First-principles data

crystal	symmetry	system	functional	⁶⁹Ga quadrupole coupling constant [MHz]	atomic spin population (Voronoi partitioning) [electrons]
wurtzite GaN	P63mc	Mn on Ga's site, charge +2, spin 1, about C3v symmetry, nucleus: Ga with 4 N at 1.94 to 1.96 Å, 5.53 Å from the atom with the most spin, mean of 6 alike	DD-PBE0 on HSE06 geometries	4.96	0.000